Calculations on Cs2K2BeP2 (R-3m) with r2SCAN+rVV10 yield an energy above hull (E_hull) of 11 meV per atom, a cohesion energy of 2.57 eV/atom and a density ρ of 2.74 g/cm3.
With r2SCAN meta-GGA, we obtain for IrSe₂ (Pnma) a minimum iridium–selenium bond distance d_min of 2.44 Å.